Relaxed structures from a DFT study of Ag on Zn's site next to S on O's site in ZnO (P63mc)

They can include metastable forms and reference structures, such as a clean host or a free molecule. Learned potentials proposed many of the starting structures, and made any amorphous part.

A periodic cell (AgO149SZn149, charge +3), relaxed in HSE06:
300
Lattice="16.2469 0 0 -8.1234 14.0702 0 0 0 15.663" pbc="T T T"
Zn 12.885 1.967 0
Zn 1.632 4.706 0.008
Zn -4.697 10.218 0.021
Zn 4.858 10.324 0.024
Zn 3.361 1.88 0.074
Zn -0.225 2.057 0.104
Zn 8.066 9.817 0.202
Zn 6.166 13.396 0.184
S -7.332 13.62 0.351
O -6.638 13.33 1.761
O -0.055 1.937 2.042
O 3.243 1.894 2.017
O 6.488 1.882 1.967
O 9.741 1.887 1.966
O 12.987 1.885 1.979
O -1.645 4.705 1.972
O 1.619 4.697 1.988
O 4.87 4.695 1.967
O 8.115 4.701 1.965
O 11.357 4.701 1.967
O -3.262 7.501 1.97
O -0.004 7.509 1.968
O 3.252 7.509 1.972
O 6.496 7.515 1.968
O 9.734 7.531 1.957
O -4.885 10.312 1.979
O -1.632 10.327 1.957
O 1.627 10.326 1.969
O 4.877 10.327 2.002
O 8.111 10.308 2.043
O 0.005 13.147 1.966
O 3.243 13.142 1.972
O -3.251 13.155 1.953
O 6.43 13.151 2.072
Zn 4.892 0.949 2.63
Zn 8.12 0.95 2.598
Zn 11.348 0.95 2.612
Zn 3.256 3.803 2.634
Zn 6.498 3.757 2.6
Zn 9.735 3.758 2.6
Zn 12.977 3.775 2.613
Zn -1.626 6.583 2.608
Zn 1.622 6.587 2.607
Zn 4.864 6.563 2.609
Zn 8.117 6.562 2.606
Zn 11.364 6.567 2.604
Zn -3.213 9.357 2.609
Zn 0.001 9.386 2.589
Zn 3.228 9.374 2.61
Zn -4.735 12.133 2.598
Zn -1.6 12.2 2.583
Zn 1.61 12.196 2.603
Zn 14.576 0.993 2.715
Zn 1.6 1.168 2.73
Zn -0.024 3.846 2.66
Zn 6.429 9.337 2.689
Zn 9.778 9.359 2.676
Zn 7.941 12.121 2.718
Zn 4.784 12.172 2.689
O -4.916 12.22 4.535
O 1.609 0.947 4.639
O 4.861 0.946 4.597
O 8.115 0.944 4.577
O 11.367 0.943 4.588
O -0.005 3.766 4.623
O 3.24 3.757 4.604
O 6.49 3.758 4.58
O 9.741 3.758 4.579
O 12.993 3.759 4.589
O -1.63 6.575 4.584
O 1.623 6.572 4.586
O 4.873 6.571 4.586
O 8.118 6.575 4.581
O 11.363 6.577 4.578
O -3.26 9.394 4.578
O -0.002 9.386 4.569
O 3.248 9.383 4.588
O 6.497 9.388 4.64
O 9.737 9.393 4.628
O -1.642 12.202 4.563
O 1.621 12.198 4.581
O 4.87 12.197 4.647
O 8.117 12.204 4.626
O 14.615 0.944 4.664
Zn 6.503 1.887 5.214
Zn 9.735 1.885 5.211
Zn 12.963 1.898 5.244
Zn -1.642 4.709 5.234
Zn 1.625 4.711 5.241
Zn 4.876 4.697 5.225
Zn 8.117 4.691 5.21
Zn 11.36 4.697 5.21
Zn -3.255 7.509 5.208
Zn -0.002 7.514 5.209
Zn 3.245 7.507 5.22
Zn 6.494 7.487 5.237
Zn 9.741 7.492 5.228
Zn -4.869 10.33 5.216
Zn -1.618 10.324 5.197
Zn 1.618 10.321 5.211
Zn -3.25 13.14 5.205
Zn -0.008 13.138 5.199
Zn 3.222 13.147 5.236
Zn -0.02 1.911 5.282
Zn 3.264 1.897 5.255
Zn 4.849 10.311 5.255
Zn 8.117 10.311 5.285
Zn -6.505 13.144 5.272
Zn 6.474 13.144 5.296
O 0.002 1.884 7.249
O 3.245 1.877 7.225
O 6.498 1.879 7.192
O 9.744 1.88 7.191
O 12.986 1.883 7.218
O -1.627 4.691 7.209
O 1.625 4.692 7.218
O 4.871 4.689 7.203
O 8.118 4.691 7.191
O 11.367 4.691 7.189
O -3.251 7.502 7.185
O 0.002 7.506 7.189
O 3.251 7.504 7.2
O 6.496 7.499 7.212
O 9.744 7.499 7.203
O -4.869 10.322 7.189
O -1.619 10.319 7.173
O 1.627 10.321 7.191
O 4.869 10.315 7.226
O -3.25 13.134 7.18
O 0.002 13.137 7.178
O 3.243 13.14 7.21
O 8.121 10.331 7.263
O -6.507 13.13 7.254
O 6.505 13.132 7.275
Zn 4.886 0.942 7.815
Zn 8.123 0.938 7.813
Zn 11.356 0.944 7.833
Zn 14.606 0.966 7.837
Zn -0.002 3.776 7.847
Zn 3.251 3.763 7.839
Zn 6.499 3.753 7.823
Zn 9.742 3.754 7.815
Zn 12.988 3.767 7.827
Zn -1.621 6.574 7.816
Zn 1.623 6.575 7.826
Zn 4.865 6.561 7.832
Zn 8.12 6.555 7.829
Zn 11.378 6.561 7.814
Zn -3.23 9.374 7.799
Zn 0.003 9.381 7.812
Zn 3.234 9.374 7.833
Zn 6.479 9.363 7.834
Zn 9.767 9.365 7.81
Zn -4.848 12.187 7.812
Zn -1.612 12.19 7.794
Zn 1.615 12.192 7.819
Zn 4.844 12.187 7.831
Zn 1.628 0.957 7.853
Zn 8.119 12.194 7.896
O 4.879 0.943 9.8
O 8.124 0.936 9.797
O 11.369 0.936 9.817
O 14.617 0.969 9.828
O 3.249 3.748 9.826
O 0.006 3.753 9.834
O 6.496 3.75 9.807
O 9.744 3.752 9.801
O 12.997 3.762 9.809
O -1.611 6.562 9.798
O 1.63 6.563 9.809
O 4.867 6.556 9.817
O 8.119 6.56 9.813
O 11.383 6.559 9.797
O -3.22 9.365 9.78
O 0.013 9.374 9.794
O 3.252 9.375 9.816
O 6.482 9.36 9.824
O 9.769 9.354 9.801
O -4.828 12.172 9.798
O -1.597 12.181 9.774
O 1.629 12.188 9.802
O 4.852 12.183 9.818
O 1.632 0.944 9.857
O 8.124 12.188 9.953
Zn -6.41 13.133 10.348
Zn -0.007 1.895 10.438
Zn 3.283 1.89 10.434
Zn 6.512 1.878 10.423
Zn 9.739 1.879 10.424
Zn 12.968 1.901 10.43
Zn -1.628 4.698 10.426
Zn 1.632 4.701 10.438
Zn 4.878 4.684 10.436
Zn 8.122 4.679 10.428
Zn 11.365 4.687 10.421
Zn -3.235 7.492 10.41
Zn 0.007 7.505 10.421
Zn 3.246 7.502 10.433
Zn 6.489 7.475 10.436
Zn 9.757 7.464 10.413
Zn 8.129 10.221 10.365
Zn -4.836 10.281 10.387
Zn -1.604 10.313 10.413
Zn 1.625 10.315 10.426
Zn 4.86 10.309 10.442
Zn -3.19 13.137 10.385
Zn 0.011 13.132 10.416
Zn 3.227 13.135 10.439
Zn 6.417 13.179 10.368
O 6.505 1.877 12.412
O 9.746 1.879 12.41
O 12.983 1.889 12.418
O -1.617 4.675 12.415
O 1.634 4.681 12.428
O 4.864 4.669 12.427
O 8.116 4.683 12.417
O 11.365 4.682 12.407
O -3.236 7.479 12.395
O 0.013 7.498 12.407
O 3.254 7.506 12.421
O 6.495 7.492 12.428
O 9.749 7.467 12.408
O -4.846 10.26 12.369
O -1.605 10.314 12.4
O 1.643 10.316 12.412
O 4.894 10.328 12.437
O 8.143 10.281 12.421
Zn 8.097 12.192 12.422
O -6.43 13.082 12.412
O 0.03 13.136 12.4
O 3.266 13.135 12.429
O -3.167 13.153 12.361
O 6.478 13.165 12.409
O 3.247 1.847 12.457
O 0.02 1.85 12.465
Zn 1.637 0.892 12.866
Zn 4.909 0.928 13.034
Zn 8.129 0.934 13.025
Zn 11.358 0.943 13.031
Zn 14.59 0.974 13.025
Zn 3.246 3.745 13.05
Zn 6.499 3.745 13.037
Zn 9.743 3.749 13.03
Zn 0.007 3.767 13.029
Zn 12.991 3.769 13.026
Zn 4.86 6.548 13.025
Zn 8.117 6.545 13.032
Zn 11.395 6.548 13.015
Zn -1.606 6.56 13.019
Zn 1.63 6.567 13.037
Zn -3.202 9.345 13.018
Zn 9.797 9.319 12.965
Zn 0.019 9.372 13.026
Zn 3.254 9.377 13.04
Zn 6.487 9.355 13.034
Zn -4.695 12.13 12.953
Zn -1.571 12.182 13.034
Zn 1.634 12.187 13.027
Zn 4.866 12.192 13.049
Ag 9.415 11.727 14.761
O -4.593 11.99 14.897
O 4.87 0.918 15.026
O 8.121 0.937 15.014
O 11.353 0.936 15.027
O 14.544 1.027 15.018
O 3.212 3.685 15.045
O 6.483 3.744 15.027
O -0.003 3.788 15.023
O 9.736 3.759 15.02
O 12.985 3.797 15.019
O 4.834 6.522 15.016
O -1.593 6.561 15.005
O 1.635 6.557 15.025
O 8.116 6.577 15.03
O 11.383 6.57 15.009
O -3.154 9.291 15.001
O 6.456 9.329 15.034
O 0.035 9.369 15.012
O 3.272 9.386 15.031
O 9.761 9.399 15.007
O -1.561 12.184 15.015
O 1.641 12.183 15.015
O 4.909 12.211 15.053
O 1.515 0.774 15.298
Zn 6.514 1.869 15.647
Zn 9.723 1.887 15.647
Zn 4.851 4.657 15.648
Zn 8.108 4.678 15.646
Zn 11.347 4.699 15.649
Zn 9.772 7.428 15.648
Zn 0.016 7.506 15.645
Zn -1.577 10.313 15.627
Zn 1.635 10.313 15.647
Zn -3.204 13.105 15.621
Zn 0.028 13.138 15.644
Zn -1.644 4.729 15.654
Zn -3.213 7.449 15.652
Zn 6.437 7.405 15.651
Zn 3.24 7.509 15.651
Zn 3.204 13.138 15.654

A periodic cell (AgO149SZn149, net moment 1 μB), relaxed in HSE06:
300
Lattice="16.2469 0 0 -8.1234 14.0702 0 0 0 15.663" pbc="T T T"
Zn 9.748 1.877 0.032
Zn -1.621 4.693 0.001
Zn 4.869 4.693 0.001
Zn 9.748 7.507 -0.001
Zn 1.624 10.314 0.001
Zn -3.252 13.131 -0.001
Zn 6.501 13.131 -0.001
O 6.465 1.894 1.944
O 13.031 1.894 1.945
O 8.091 4.711 1.945
O 11.404 4.711 1.945
O -0.002 13.095 1.944
O 3.251 13.095 1.945
O 0.007 1.881 1.975
O 3.242 1.881 1.975
O -1.619 4.694 1.984
O 1.624 4.692 1.98
O 4.868 4.694 1.984
O -3.242 7.508 1.975
O 0.001 7.504 1.98
O 3.247 7.504 1.98
O 6.491 7.508 1.975
O 9.748 7.504 1.981
O -4.876 10.319 1.981
O -1.625 10.31 1.975
O 1.624 10.312 1.984
O 4.873 10.31 1.975
O 8.124 10.319 1.981
O -6.499 13.131 1.981
O -3.249 13.133 1.981
O 6.498 13.133 1.981
O 9.748 1.877 2.062
Zn 8.048 0.895 2.539
Zn 11.447 0.895 2.539
Zn 9.748 3.839 2.539
Zn 1.624 0.937 2.602
Zn 4.861 0.939 2.608
Zn 14.634 0.939 2.608
Zn 0.002 3.753 2.606
Zn 3.246 3.753 2.606
Zn 6.495 3.755 2.606
Zn 13.001 3.755 2.606
Zn -1.624 6.569 2.606
Zn 1.624 6.567 2.604
Zn 4.872 6.569 2.606
Zn 8.116 6.577 2.608
Zn 11.38 6.577 2.608
Zn -3.251 9.381 2.602
Zn -0.001 9.378 2.606
Zn 3.25 9.378 2.606
Zn 6.499 9.381 2.602
Zn 9.748 9.381 2.608
Zn -4.874 12.195 2.608
Zn -1.63 12.183 2.608
Zn 1.624 12.19 2.606
Zn 4.879 12.183 2.608
Zn 8.123 12.195 2.608
O 7.855 0.784 4.487
O 11.64 0.784 4.487
O 9.748 4.062 4.487
O 1.624 0.933 4.584
O 4.813 0.931 4.587
O 14.682 0.931 4.587
O 0.004 3.759 4.592
O 3.245 3.759 4.592
O 6.495 3.755 4.597
O 13.001 3.755 4.597
O -1.618 6.567 4.592
O 1.624 6.567 4.589
O 4.866 6.567 4.592
O 8.099 6.622 4.587
O 11.396 6.622 4.587
O -3.254 9.383 4.584
O 0.003 9.374 4.592
O 3.246 9.374 4.592
O 6.503 9.383 4.584
O 9.748 9.388 4.591
O -1.661 12.146 4.587
O 4.91 12.146 4.587
O -4.881 12.191 4.591
O 1.624 12.19 4.597
O 8.13 12.191 4.591
Ag 9.748 1.877 4.759
Zn 0.024 1.885 5.218
Zn 3.224 1.885 5.218
Zn 6.435 1.876 5.222
Zn 13.06 1.876 5.222
Zn -1.619 4.694 5.218
Zn 1.624 4.697 5.217
Zn 4.868 4.694 5.218
Zn 8.092 4.745 5.222
Zn 11.404 4.745 5.222
Zn -3.23 7.522 5.218
Zn 0.005 7.501 5.217
Zn 3.243 7.501 5.217
Zn 6.478 7.522 5.218
Zn 9.748 7.509 5.208
Zn -4.874 10.318 5.211
Zn -1.63 10.293 5.218
Zn 1.624 10.312 5.218
Zn 4.878 10.293 5.218
Zn 8.123 10.318 5.211
Zn -6.499 13.133 5.211
Zn -3.253 13.131 5.208
Zn -0.032 13.079 5.222
Zn 3.28 13.079 5.222
Zn 6.502 13.131 5.208
S 9.748 1.877 7.084
O 0.029 1.888 7.204
O 3.22 1.888 7.204
O 6.404 1.878 7.213
O 13.091 1.878 7.213
O -1.619 4.694 7.205
O 1.624 4.697 7.203
O 4.868 4.694 7.205
O 8.074 4.771 7.213
O 11.421 4.771 7.213
O -3.225 7.524 7.204
O 0.005 7.501 7.203
O 3.243 7.501 7.203
O 6.474 7.524 7.204
O 9.748 7.519 7.204
O -4.874 10.318 7.202
O -1.63 10.288 7.204
O 1.624 10.312 7.205
O 4.878 10.288 7.204
O 8.122 10.318 7.202
O -6.499 13.134 7.202
O -3.262 13.126 7.204
O -0.046 13.05 7.213
O 3.295 13.05 7.213
O 6.511 13.126 7.204
Zn 1.624 0.931 7.837
Zn 4.803 0.924 7.839
Zn 14.693 0.924 7.839
Zn 0.004 3.759 7.828
Zn 3.245 3.759 7.828
Zn 6.494 3.755 7.831
Zn 13.002 3.755 7.831
Zn -1.617 6.567 7.828
Zn 1.624 6.567 7.83
Zn 4.866 6.567 7.828
Zn 8.1 6.635 7.839
Zn 11.396 6.635 7.839
Zn -3.256 9.384 7.837
Zn 0.003 9.373 7.828
Zn 3.245 9.373 7.828
Zn 6.504 9.384 7.837
Zn 9.748 9.393 7.826
Zn -1.673 12.141 7.839
Zn 4.921 12.14 7.839
Zn -4.885 12.189 7.826
Zn 1.624 12.19 7.831
Zn 8.134 12.189 7.826
Zn 7.899 0.809 7.877
Zn 11.597 0.809 7.877
Zn 9.748 4.012 7.877
O 1.624 0.935 9.821
O 4.862 0.935 9.824
O 8.095 0.922 9.837
O 11.401 0.922 9.837
O 14.633 0.935 9.824
O 0.002 3.753 9.815
O 3.247 3.753 9.815
O 6.499 3.752 9.821
O 9.748 3.786 9.837
O 12.997 3.752 9.821
O -1.624 6.569 9.815
O 1.624 6.567 9.816
O 4.872 6.569 9.815
O 8.121 6.578 9.824
O 11.375 6.578 9.824
O -3.253 9.383 9.821
O -0.001 9.379 9.815
O 3.25 9.379 9.815
O 6.502 9.383 9.821
O 9.748 9.385 9.813
O -4.878 12.192 9.812
O -1.634 12.187 9.824
O 1.624 12.195 9.821
O 4.883 12.187 9.824
O 8.127 12.192 9.813
Zn 0.007 1.881 10.446
Zn 3.241 1.881 10.446
Zn 9.748 1.877 10.398
Zn -1.62 4.694 10.434
Zn 1.624 4.693 10.441
Zn 4.868 4.694 10.434
Zn -3.242 7.509 10.446
Zn 0.001 7.504 10.44
Zn 3.247 7.504 10.44
Zn 6.49 7.509 10.446
Zn 9.748 7.514 10.443
Zn -4.877 10.32 10.443
Zn -1.625 10.31 10.446
Zn 1.624 10.312 10.434
Zn 4.873 10.31 10.446
Zn 8.126 10.32 10.443
Zn -6.499 13.13 10.443
Zn -3.258 13.128 10.443
Zn 6.507 13.128 10.443
Zn 6.477 1.883 10.458
Zn 13.018 1.883 10.458
Zn 8.107 4.706 10.458
Zn 11.388 4.706 10.458
Zn -0.005 13.112 10.458
Zn 3.254 13.112 10.458
O 0.002 1.879 12.427
O 3.246 1.879 12.427
O 6.497 1.875 12.437
O 9.748 1.877 12.397
O 12.999 1.875 12.438
O -1.62 4.694 12.418
O 1.624 4.692 12.424
O 4.869 4.694 12.418
O 8.123 4.693 12.438
O 11.372 4.693 12.438
O -3.246 7.506 12.427
O 0.001 7.504 12.424
O 3.248 7.504 12.424
O 6.495 7.506 12.427
O 9.748 7.51 12.425
O -4.875 10.319 12.427
O -1.624 10.315 12.427
O 1.624 10.313 12.418
O 4.873 10.315 12.427
O 8.124 10.319 12.427
O -6.499 13.132 12.427
O -3.254 13.13 12.425
O -0.002 13.132 12.437
O 3.251 13.132 12.438
O 6.503 13.13 12.425
Zn 4.866 0.934 13.047
Zn 8.131 0.943 13.05
Zn 11.365 0.943 13.05
Zn 14.629 0.934 13.047
Zn 9.748 3.744 13.05
Zn 6.49 3.758 13.042
Zn 13.006 3.758 13.042
Zn 8.123 6.575 13.047
Zn 11.372 6.575 13.047
Zn -1.633 12.191 13.047
Zn 1.624 12.185 13.042
Zn 4.881 12.191 13.047
Zn 1.624 0.937 13.052
Zn 0.001 3.755 13.051
Zn 3.248 3.755 13.051
Zn -1.622 6.567 13.051
Zn 1.624 6.567 13.051
Zn 4.871 6.567 13.051
Zn -3.251 9.381 13.052
Zn 0.001 9.378 13.051
Zn 3.247 9.378 13.051
Zn 6.499 9.381 13.052
Zn 9.748 9.384 13.054
Zn -4.877 12.193 13.054
Zn 8.126 12.193 13.054
O 1.624 0.937 15.033
O 4.866 0.933 15.027
O 8.131 0.943 15.045
O 11.364 0.943 15.045
O 14.63 0.933 15.027
O 9.748 3.743 15.045
O 0.001 3.754 15.034
O 3.248 3.754 15.034
O 6.488 3.759 15.02
O 13.008 3.759 15.02
O -1.623 6.567 15.034
O 1.624 6.567 15.034
O 4.872 6.567 15.034
O 8.124 6.576 15.027
O 11.372 6.576 15.027
O -3.251 9.382 15.033
O 0 9.379 15.034
O 3.248 9.379 15.034
O 6.5 9.382 15.033
O 9.748 9.383 15.036
O -4.876 12.194 15.036
O -1.634 12.191 15.027
O 1.624 12.183 15.02
O 4.882 12.191 15.027
O 8.125 12.194 15.036
Zn 6.485 1.883 15.631
Zn 13.01 1.883 15.631
Zn 8.111 4.699 15.631
Zn 11.385 4.699 15.631
Zn -0.001 13.118 15.631
Zn 3.25 13.118 15.631
Zn 0.002 1.878 15.657
Zn 3.247 1.878 15.657
Zn 1.624 4.691 15.66
Zn -3.248 7.506 15.657
Zn 0 7.504 15.66
Zn 3.249 7.504 15.66
Zn 6.496 7.506 15.657
Zn -4.875 10.319 15.661
Zn -1.625 10.316 15.657
Zn 4.874 10.316 15.657
Zn 8.123 10.319 15.661
Zn -6.499 13.133 15.661

A periodic cell (AgO149SZn149, charge -1), relaxed in HSE06:
300
Lattice="16.2469 0 0 -8.1234 14.0702 0 0 0 15.663" pbc="T T T"
Zn 6.497 1.882 0.004
Zn 9.744 1.879 0.01
Zn 12.993 1.869 0.009
Zn 1.615 4.637 0.044
Zn -1.629 4.666 0.025
Zn 8.118 4.69 0.004
Zn 11.366 4.689 0.007
Zn -3.286 7.517 0.03
Zn 3.291 7.54 0.044
Zn 9.741 7.511 0.008
Zn -1.654 10.344 0.03
Zn 1.644 10.334 0.025
Zn -3.258 13.136 0.008
Zn -0.002 13.14 0.007
Zn 3.254 13.14 0.009
Zn 6.502 13.131 0.003
O -0.007 1.857 1.977
O 3.254 1.859 1.983
O 6.5 1.876 1.989
O 9.746 1.878 1.995
O 12.992 1.871 1.993
O 1.622 4.627 2.047
O -1.637 4.677 2.008
O 4.881 4.687 1.981
O 8.125 4.69 1.989
O 11.363 4.689 1.992
O -3.278 7.512 2.01
O -0.054 7.536 2.019
O 3.304 7.539 2.047
O 6.516 7.51 1.983
O 9.744 7.51 1.992
O -4.883 10.324 1.982
O -1.645 10.34 2.01
O 1.631 10.337 2.008
O 4.888 10.335 1.977
O 8.126 10.322 1.981
O -6.5 13.129 1.981
O -3.256 13.134 1.992
O -0.003 13.142 1.992
O 3.252 13.14 1.993
O 6.502 13.131 1.988
Zn 1.619 6.57 2.467
Zn 1.623 0.936 2.603
Zn 4.876 0.937 2.614
Zn 8.122 0.944 2.62
Zn 11.369 0.941 2.622
Zn 14.619 0.933 2.612
Zn -0.015 3.728 2.619
Zn 3.266 3.735 2.613
Zn 12.983 3.746 2.615
Zn 6.5 3.752 2.608
Zn 9.743 3.752 2.62
Zn -1.643 6.565 2.605
Zn 4.898 6.561 2.613
Zn 8.126 6.566 2.614
Zn 11.357 6.562 2.621
Zn -3.262 9.388 2.616
Zn -0.007 9.397 2.605
Zn 3.264 9.406 2.619
Zn 6.5 9.384 2.603
Zn 9.745 9.385 2.613
Zn -4.879 12.196 2.613
Zn -1.628 12.212 2.621
Zn 1.624 12.211 2.615
Zn 4.877 12.201 2.612
Zn 8.125 12.194 2.609
O 1.626 6.566 4.522
O 1.624 0.931 4.588
O 4.878 0.935 4.597
O 8.124 0.942 4.603
O 11.37 0.94 4.604
O 14.618 0.934 4.596
O -0.012 3.734 4.598
O 3.267 3.738 4.594
O 6.509 3.747 4.591
O 12.981 3.744 4.595
O 9.746 3.751 4.603
O -1.641 6.562 4.596
O 4.896 6.559 4.594
O 8.129 6.565 4.597
O 11.361 6.562 4.602
O -3.261 9.388 4.597
O -0.004 9.397 4.596
O 3.26 9.401 4.598
O 6.505 9.385 4.588
O 9.747 9.382 4.599
O -4.876 12.195 4.599
O -1.626 12.207 4.602
O 1.624 12.214 4.595
O 4.876 12.201 4.596
O 8.124 12.194 4.596
Zn 1.626 4.696 5.148
Zn 3.246 7.501 5.148
Zn 0.001 1.865 5.221
Zn 3.247 1.868 5.217
Zn 6.497 1.877 5.225
Zn 9.747 1.877 5.229
Zn 12.998 1.873 5.227
Zn -1.633 4.681 5.195
Zn 4.882 4.686 5.21
Zn 8.122 4.692 5.225
Zn 11.369 4.689 5.23
Zn -3.26 7.51 5.206
Zn 0.012 7.498 5.156
Zn 6.505 7.511 5.217
Zn 9.745 7.508 5.229
Zn -4.879 10.322 5.232
Zn -1.634 10.325 5.206
Zn 1.629 10.331 5.195
Zn 4.885 10.324 5.221
Zn 8.123 10.32 5.225
Zn -6.5 13.132 5.225
Zn -3.253 13.134 5.229
Zn -0.001 13.137 5.23
Zn 3.253 13.134 5.227
Zn 6.501 13.132 5.225
O 1.627 4.668 7.138
O 3.27 7.514 7.138
O 0.001 1.862 7.199
O 3.25 1.861 7.195
O 6.5 1.875 7.208
O 9.747 1.877 7.213
O 12.998 1.873 7.209
O -1.635 4.672 7.172
O 4.885 4.685 7.186
O 8.125 4.69 7.208
O 11.371 4.69 7.212
O -3.266 7.515 7.186
O 0.004 7.503 7.157
O 6.513 7.513 7.195
O 9.749 7.507 7.211
O -4.875 10.32 7.214
O -1.642 10.329 7.186
O 1.636 10.337 7.172
O 4.887 10.325 7.199
O 8.126 10.32 7.208
O -6.498 13.13 7.208
O -3.251 13.131 7.211
O 0 13.134 7.212
O 3.253 13.135 7.209
O 6.501 13.132 7.207
Zn -1.636 6.556 7.749
Zn 1.654 6.55 7.723
Zn 0.004 9.396 7.749
Zn 1.625 0.938 7.838
Zn 4.873 0.939 7.835
Zn 8.122 0.939 7.838
Zn 11.374 0.938 7.835
Zn 14.625 0.938 7.836
Zn 3.251 3.749 7.794
Zn 0.002 3.753 7.794
Zn 6.498 3.753 7.835
Zn 9.748 3.754 7.838
Zn 12.999 3.751 7.835
Zn 4.878 6.567 7.794
Zn 8.123 6.567 7.835
Zn 11.374 6.568 7.836
Zn -3.247 9.379 7.837
Zn 3.251 9.379 7.794
Zn 6.5 9.381 7.838
Zn 9.748 9.381 7.839
Zn -4.875 12.195 7.839
Zn -1.625 12.193 7.836
Zn 1.627 12.194 7.835
Zn 4.876 12.193 7.836
Zn 8.124 12.195 7.836
O -1.652 6.544 9.721
O 1.679 6.536 9.688
O 0.006 9.416 9.721
O 1.624 0.94 9.819
O 4.879 0.933 9.814
O 8.124 0.939 9.821
O 11.371 0.94 9.816
O 14.623 0.937 9.816
O 3.277 3.737 9.764
O 6.508 3.747 9.816
O 12.99 3.748 9.815
O -0.022 3.75 9.767
O 9.749 3.752 9.821
O 4.902 6.551 9.764
O 8.13 6.565 9.814
O 11.375 6.565 9.818
O -3.238 9.374 9.822
O 3.241 9.401 9.767
O 6.498 9.381 9.819
O 9.752 9.383 9.821
O -4.874 12.19 9.821
O -1.622 12.193 9.818
O 1.625 12.203 9.815
O 4.876 12.195 9.816
O 8.126 12.193 9.818
Zn 0.022 7.492 10.196
Zn 0.002 1.896 10.447
Zn 3.25 1.887 10.442
Zn 6.496 1.876 10.442
Zn 9.749 1.876 10.441
Zn 13.001 1.875 10.438
Zn -1.62 4.698 10.433
Zn 1.631 4.686 10.394
Zn 4.869 4.694 10.422
Zn 8.123 4.694 10.442
Zn 11.375 4.691 10.444
Zn -3.226 7.49 10.442
Zn 3.256 7.502 10.394
Zn 6.49 7.499 10.442
Zn 9.751 7.505 10.439
Zn -4.863 10.312 10.448
Zn -1.601 10.306 10.442
Zn 1.621 10.311 10.433
Zn 4.858 10.308 10.447
Zn 8.121 10.317 10.446
Zn -6.498 13.136 10.446
Zn -3.248 13.13 10.439
Zn 0.001 13.131 10.444
Zn 3.253 13.131 10.438
Zn 6.5 13.132 10.442
O 1.64 4.316 12.281
O 3.581 7.679 12.281
O -0.029 1.823 12.424
O 3.285 1.805 12.42
O 6.507 1.875 12.429
O 9.745 1.878 12.428
O 12.982 1.852 12.424
O -1.683 4.619 12.421
O 4.895 4.678 12.414
O 8.129 4.685 12.429
O 11.356 4.681 12.433
O -3.319 7.493 12.427
S 0.072 7.463 12.44
O 6.579 7.51 12.42
O 9.747 7.512 12.422
O -4.865 10.314 12.433
O 8.133 10.322 12.429
O -1.649 10.385 12.427
O 1.658 10.405 12.421
O 4.906 10.371 12.424
O -6.496 13.123 12.429
O -3.256 13.13 12.422
O 6.506 13.129 12.425
O 0.001 13.152 12.433
O 3.263 13.159 12.424
Zn 1.622 0.945 13.032
Zn -0.019 3.731 13.037
Zn 3.288 3.689 13.043
Zn 4.949 6.565 13.043
Zn -3.229 9.369 13.047
Zn 3.259 9.408 13.037
Zn 6.492 9.38 13.032
Zn 9.752 9.383 13.047
Zn -4.874 12.19 13.047
Zn 8.125 12.194 13.047
Zn 4.896 0.92 13.059
Zn 8.125 0.95 13.059
Zn 11.363 0.944 13.06
Zn 14.608 0.923 13.054
Zn 6.506 3.749 13.05
Zn 9.739 3.745 13.059
Zn 12.958 3.708 13.062
Zn -1.792 6.458 13.13
Zn 8.151 6.557 13.059
Zn 11.332 6.553 13.061
Zn 0.011 9.58 13.13
Zn -1.634 12.237 13.061
Zn 4.88 12.215 13.054
Zn 1.644 12.251 13.062
Ag 2.059 6.316 13.286
O 1.624 0.934 15.03
O 4.883 0.935 15.046
O 8.123 0.945 15.045
O 11.365 0.943 15.046
O 14.61 0.933 15.044
O -0.014 3.739 15.038
O 3.255 3.733 15.042
O 12.982 3.742 15.05
O 6.497 3.754 15.039
O 9.742 3.75 15.045
O 4.894 6.572 15.042
O 8.131 6.561 15.046
O 11.354 6.562 15.048
O -3.254 9.384 15.042
O 3.254 9.4 15.038
O 6.502 9.384 15.03
O 9.747 9.38 15.037
O -4.874 12.196 15.037
O -1.63 12.214 15.048
O 1.627 12.214 15.05
O 4.873 12.209 15.044
O 8.123 12.195 15.038
O -1.686 6.545 15.109
O -0.011 9.445 15.109
O 1.63 6.564 15.538
Zn -0.04 7.528 15.649
Zn -0.004 1.865 15.65
Zn 3.249 1.862 15.659
Zn 4.864 4.697 15.654
Zn 6.511 7.512 15.66
Zn -4.88 10.322 15.657
Zn 4.883 10.328 15.65
Zn 8.122 10.32 15.655
Zn -6.5 13.133 15.655
